formula; system; theory; dipole moment μ [D]; mean r(Cu–N) [Å]; mean bridged Cu-Cu distance [Å]
gaseous Cu2(C8H17N2O)2 (C8H17N2O has SMILES COC(=NC(C)C)[N-]C(C)C); from the crystal with space group P-1, 4 formula units per primitive cell; rev-vdW-DF2; 1.07; 1.871; 2.445